First-principles data

crystal & case & method & remark & log10 of the Eyring rate constant per bond (s⁻¹) at 80 °C and 1 M etchant \\
\hline
reaction of the OH⁻ anion with SiH(GeH3)F–GeH3 (model compound for SiGe) that cleaves the Si–Ge linkage in water & microsolvated by 3 extra waters, 1 mol/L etchant, associative route & r2SCAN-D4/SMD//B3LYP-D4 & this method missed its lab check; the change with temperature is unreliable; rough, as its top isn't a saddle; ωB97M-V's barriers for Ge and SiGe are far above those from measured etch rates & 6.0 \\